First-principles data

With DFT-r2SCAN, we obtain for the (010) Au7Zn2Ga2 surface in Imm2, No. 44 (film 12.4 angstroms in thickness) (remark: doubtful) a density of states within about 0.2 eV of the Fermi level of 0.238 states/eV per atom.